Computed values

When a Si dopant on an Al site neighboring a B dopant on an Al site (Si_Al–B_Al) in wurtzite aluminum nitride [P63mc] (q = -1) is calculated with r²SCAN, the Q_N (Bader, single atom at r = 1.5 Å from the defect centre) is -2.31 e, the Q_N (Bader, single atom at r = 2.0 Å from the defect centre) is -2.33 e, the Q_N (Bader, single atom at r = 2.1 Å from the defect centre) is -2.33 e, the Q_Al (Bader, single atom at r = 2.5 Å from the defect centre) is 2.39 e, the average Bader charge of 2 N atoms 2.5 Å from the defect center is -2.39 e and the Q_N (Bader, single atom at r = 2.9 Å from the defect centre) is -2.33 e.
When an N atom (in C4H12GaN2; bonded to 2 C and Ga, and to Hf of the surface; one of 2 alike) of the adsorbed product of the step O-H* + Ga(NMe2)3 → O-Ga(NMe2)2* + HNMe2 on surface-hydroxylated m-HfO2(-111) (2.3 OH_t and 2.3 OH_br per nm²) (coverage = 0.76/nm2) is calculated with r2SCAN on r2SCAN+rVV10 geometries (remark: the product may have lower forms), the Bader effective charge of nitrogen in the ground state is -1.27 e, the QTAIM charge of N in the presence of the core hole, including the hole's charge is -1.20 e, the adsorbate's uptake of Bader electrons in response to core ionisation (overstates the charge transfer) is 0.23 and the range of initial-state N 1s core-level shifts among like atoms (max − min) is 0.20 eV.
We ran r²SCAN on H in an interstitial position neighboring a N antisite on the B site (H_i–N_B) in hexagonal boron nitride (at the measured lattice, charge +1, atom: N with 1 H at 1.05 Å and 3 N at 1.47 Å, part of the defect) and found that its ground-state partial charge on nitrogen from Bader analysis is -0.18 e and its Bader charge difference Δq of N (defective minus pristine crystal) is 2.04 e.
We ran r2SCAN on r2SCAN+rVV10 geometries on a surface N atom (bonded to 3 Ga; accepting an H bond from N; 1.6 Å below the adsorbate-free surface's top heavy atom) beside reacted Hf(NMe2)4 (turned into C8H25HfN4 (with H from the slab, on F)) on GaN(10-10), with one F on each top Ga and one H on each top N (coverage 1.01 per nm²) (remark: other products may be lower) and found that its Bader effective charge of nitrogen in the ground state is -1.57 e and its QTAIM charge of N in the presence of the core hole, including the hole's charge is -1.30 e.
We ran r²SCAN on N trapped at a vacancy of Hf in hexagonal HfB2 (hafnium diboride) [P6/mmm] (N adjacent to 2 B) and found that its Bader charge on N is -1.93 e and its nitrogen atomic volume V from Bader partitioning is 11.8 Å³.
When a P dopant on a Si site neighboring a P dopant on a Si site (P_Si–P_Si) in orthorhombic Si2N2O (disilicon dinitride oxide) [Cmc21] (q = 0) is calculated with r²SCAN, the Q_N (Bader, single atom at r = 1.4 Å from the defect centre) is -2.14 e, the Q_N (Bader, single atom at r = 1.7 Å from the defect centre) is -2.19 e, the Q_O (Bader, single atom at r = 1.9 Å from the defect centre) is -1.59 e, the Q_N (Bader, single atom at r = 2.1 Å from the defect centre) is -2.21 e, the Q_Si (Bader, single atom at r = 2.4 Å from the defect centre) is 3.12 e and the Q_Si (Bader, single atom at r = 2.7 Å from the defect centre) is 3.13 e.
We ran r2SCAN on r2SCAN+rVV10 geometries on an N atom (in C5H14NSi; bonded to 2 C and Si, and to Ti of the surface) of reacted SiMe3(NMe2) (split into C5H14NSi (on Ti) and H (on Ti)) on clean Ti(0001) surface (coverage = 0.84/nm2) (remark: other products may be lower) and found that its Bader effective charge of nitrogen in the ground state is -1.48 e, its QTAIM charge of N in the presence of the core hole, including the hole's charge is -1.34 e and its adsorbate's uptake of Bader electrons in response to core ionisation (overstates the charge transfer) is 0.52.
We ran r2SCAN on r2SCAN+rVV10 geometries on an N atom (bonded to C and Ta) of intact adsorbed Ta(NtBu)(NEt2)3 on clean β-Si3N4(0001) surface (coverage = 0.67/nm2) (remark: the surface is metastable, as it has a lower form) and found that its Bader effective charge of nitrogen in the ground state is -1.20 e, its QTAIM charge of N in the presence of the core hole, including the hole's charge is -1.09 e and its adsorbate's uptake of Bader electrons in response to core ionisation (overstates the charge transfer) is 0.20.
When an N atom (bonded to 2 C and Zr, and to Al of the surface; one of 2 alike) of intact adsorbed Zr(NMe2)4 on clean Al(111) surface (coverage = 0.91/nm2) is calculated with r2SCAN on r2SCAN+rVV10 geometries, the Bader effective charge of nitrogen in the ground state is -1.47 e, the QTAIM charge of N in the presence of the core hole, including the hole's charge is -1.31 e and the adsorbate's uptake of Bader electrons in response to core ionisation (overstates the charge transfer) is 0.52.
When an N atom (in a molecule with no bond to the surface; bonded to 2 H and C; accepting an H bond from O, donating an H bond to O) of intact adsorbed MeNH2 on a-SiO2 (4.1 OH/nm²) (coverage = 0.69/nm2) is calculated with r2SCAN on r2SCAN+rVV10 geometries (remark: one small patch, and a learned potential made the glass; the surface is metastable, as it has a lower form), the Bader effective charge of nitrogen in the ground state is -1.22 e, the QTAIM charge of N in the presence of the core hole, including the hole's charge is -1.24 e and the adsorbate's uptake of Bader electrons in response to core ionisation (overstates the charge transfer) is 0.16.
When an N atom (bonded to 2 C and Hf, and to Zr of the surface; one of 2 alike) of intact adsorbed Hf(NEtMe)4 on hydroxylated monoclinic ZrO2(-111), with 4.5 bridging OH per nm² (coverage 0.75 per nm²) is calculated with r2SCAN on r2SCAN+rVV10 geometries (remark: at best metastable, as a reacted form is lower; a bond of the surface opens), the Bader effective charge of nitrogen in the ground state is -1.27 e, the QTAIM charge of N in the presence of the core hole, including the hole's charge is -1.20 e, the adsorbate's uptake of Bader electrons in response to core ionisation (overstates the charge transfer) is 0.21 and the range of initial-state N 1s core-level shifts among like atoms (max − min) is 0.09 eV.
When an N atom (in a molecule with no bond to the surface; bonded to 2 C and Si) of intact adsorbed trimethyl(pyrrolidino)silane on Ru(0001) surface with a monolayer of hydrogen adsorbed at fcc hollow sites (coverage = 0.99/nm2) is calculated with r2SCAN on r2SCAN+rVV10 geometries, the Bader effective charge of nitrogen in the ground state is -1.47 e.